Computed values

1. Cs<sub>2</sub>GaP [Fmmm]: DFT-r2SCAN theoretical electronic band gap 0.0 eV
2. Ca<sub>6</sub>ZrO<sub>8</sub> [Fm-3m]: DFT-HSE06 theoretical electronic band gap 5.8 eV
3. Pb<sub>2</sub>HfTiO<sub>6</sub> [P4mm]: Meep, on r²SCAN with the gap of HSE06 zone efficiency of a planar lens at 532 nm 57 %
4. TaMoN [P4/nmm], gap: HSE06, wavelength: 365, period: 100, width: 30, height: 150: an index that was given by hand (remark: a lower bound, with an index that was given by hand) extinction ratio of the wire grid at 365 nm 67.6 dB
5. Hf3MoAl2 [P-3m1], (10-13) surface: DFT-r2SCAN work function φ 3.8 eV
6. Cu<sub>3</sub>In<sub>8</sub>GaSe<sub>14</sub> [P1]: DFT-r2SCAN volume 28 Å3/atom
7. RhTa<sub>13</sub>O<sub>34</sub> [P1]: G0W0 with the Bethe-Salpeter equation (from r²SCAN) energy of the lowest-lying direct excitonic state at the G₀W₀+BSE level 1.89 eV, binding energy of the lowest-lying singlet exciton with one-shot GW energies 1.35 eV
8. V<sub>2</sub>MoC<sub>3</sub> [P-6m2]: DFT-r2SCAN incompressibility 329 GPa
9. PbGeS<sub>2</sub> [P2<sub>1</sub>/c]: r²SCAN+rVV10 total magnetic moment per atom 0.0 μ_B/atom
10. MgBeSi [F-43m]: DFT-r2SCAN total magnetic moment per atom 0.0 μ_B/atom
11. TaCoCuAl [F-43m]: DFT-r2SCAN volume 13 Å3/atom
12. ZnGa<sub>4</sub>Se<sub>5</sub> [P-3m1]: r²SCAN with independent particles and HSE06's gap spread of the absorption onset energy E<sub>onset</sub> between polarisations 1.40 eV, high-frequency dielectric constant ε<sub>∞</sub> in the independent-particle approximation 7.22, photovoltaic efficiency limit for an absorber thickness of 500 nm 22.7 %, absorption coefficient at 589 nm 1.35 per μm
13. Cs<sub>2</sub>LiBiO<sub>3</sub> (101) surface [P2<sub>1</sub>/m]: DFT-r2SCAN E<sub>surf</sub> 0.2 J m⁻²
14. LaYIn<sub>2</sub>Bi<sub>4</sub> [Pm]: r²SCAN+rVV10 shear modulus G 31 GPa, Young's modulus 78 GPa
15. Pt<sub>3</sub>Ag<sub>2</sub>CdH<sub>2</sub> [P4/mmm]: DFT-PBEsol total magnetic moment per atom 0.0 μ_B/atom
16. HfTiO4 [Pca21]: DFT-r2SCAN ρ 7.45 g/cc, energy above the convex hull of competing phases 20 meV atom⁻¹, cohesion energy 7.28 eV per atom [experiment: HfTiO4 (Pbcn): density = 7.21 g/cm³]